Computed values

Calculations on Cr randomly substituted for Ti in orthorhombic titanium disilicide [Fddd, no. 70] (defect-to-lattice-site ratio 2.9:100, corresponding to 9% of the titanium positions) with DFT (PBEsol) yield a density of states at the Fermi level of 0.32 states/(eV atom).
Calculations on an isolated [101̄0] wire in vacuum, 0.92 nm in diameter, of hexagonal IrAl₃ [P6₃/mmc, no. 194] (modeled as a periodic Al₂₄Ir₈ cell of 32 atoms) with r2SCAN meta-GGA (remark: partly reconstructed from the ideal cut) yield a density of states at the Fermi level of 0.327 states/(eV atom).
Calculations on S randomly substituted for Rh in cubic metallic rhodium [Fm3̄m, no. 225] (N_defects/N_sites = 12.0/100) with LDA on PBEsol geometries (remark: many defects may have changed form on relaxing; not fully relaxed) yield a density of states at the Fermi level of 1.2 states/(eV atom).
With DFT (PBEsol), we obtain for Mo randomly substituted for Ta in cubic elemental tantalum [Im3̄m, no. 229] (N_defects/N_sites = 12.0/100) a density of states at the Fermi level of 1.1 states/(eV atom).
With LDA on PBEsol geometries, we obtain for randomly placed Ru atoms on Hf sites in HfN [Fm-3m] (12.0 per 100 lattice sites, or 24% of the Hf sites) (remark: not fully relaxed) a density of states at the Fermi level of 0.24 states/(eV atom).
Calculations on C atoms dispersed at random in the lattice interstices of cubic cobalt disilicide [Fm3̄m, no. 225] (12.1 per 100 lattice sites, begun on the site that a DFT search chose, begun with parallel moments) with DFT (PBEsol) (remark: the interstitials may not be on their most stable site; many defects may have changed form on relaxing; some light atoms bonded to each other; not fully relaxed) yield a density of states at the Fermi level of 0.28 states/(eV atom).
Calculations on an isolated [101̄0] wire in vacuum, 0.78 nm in diameter, of hexagonal titanium [P6₃/mmc, no. 194] (14 atoms in one repeat length) with r2SCAN meta-GGA (remark: partly reconstructed from the ideal cut; a lower magnetic state may have been missed; magnetic here, unlike the bulk, perhaps spuriously; functionals differ widely on its moments) yield a density of states at the Fermi level of 0.891 states/(eV atom).
With r²SCAN on PBEsol geometries, we obtain for randomly placed Cu atoms on Mo sites in Mo [Im-3m] (12.0 per 100 lattice sites) a density of states at the Fermi level of 0.62 states/(eV atom).
Calculations on a free-standing 0.44 nm thick (110) film of Ru2Al3 [I4/mmm] (2 atomic layers) with PBEsol + non-self-consistent spin-orbit coupling on rescaled r²SCAN geometries (remark: functionals differ widely on its moments) yield a density of states at the Fermi level of 0.804 states/(eV atom).
With PBEsol on rescaled r²SCAN geometries, we obtain for an isolated [21̄1̄0] wire in vacuum, 1.08 nm in diameter, of trigonal tantalum heminitride [P3̄m1, no. 164] (modeled as a periodic Ta₁₄N₇ cell of 21 atoms) a density of states at the Fermi level of 0.536 states/(eV atom).
With LDA on PBEsol geometries, we obtain for B randomly substituted for N in cubic zirconium(III) nitride [Fm3̄m, no. 225] (defect-to-lattice-site ratio 2.9:100, corresponding to 6% of the nitrogen positions) a density of states at the Fermi level of 0.35 states/(eV atom).
Calculations on a free-standing (010) nanofilm (thickness 0.77 nm) of orthorhombic rhodium monosilicide [Pnma, no. 62] (5-atomic-layer-thick film) with r2SCAN meta-GGA (remark: magnetic here, unlike the bulk, perhaps spuriously; functionals differ widely on its moments) yield a density of states at the Fermi level of 0.367 states/(eV atom).
With LDA on PBEsol geometries, we obtain for Cl randomly substituted for W in cubic wolfram [Im3̄m, no. 229] (N_defects/N_sites = 6.0/100) (remark: many defects may have changed form on relaxing) a density of states at the Fermi level of 0.47 states/(eV atom).
Calculations on randomly placed Mo atoms on Ni sites in NiAl [Pm-3m] (2.8 per 100 lattice sites, or 6% of the Ni sites) with r²SCAN on PBEsol geometries yield a density of states at the Fermi level of 0.42 states/(eV atom).
With LDA on PBEsol geometries, we obtain for Rh randomly substituted for Ru in cubic ruthenium monoaluminide [Pm3̄m, no. 221] (defect-to-lattice-site ratio 6.1:100, corresponding to 12% of the ruthenium positions) a density of states at the Fermi level of 0.74 states/(eV atom).
Calculations on non-crystalline Ru₃₅Zr₆₅ (melt-quench model) with LDA on PBEsol geometries (remark: not fully relaxed; a learned potential made the glass) yield a density of states at the Fermi level of 0.95 states/(eV atom).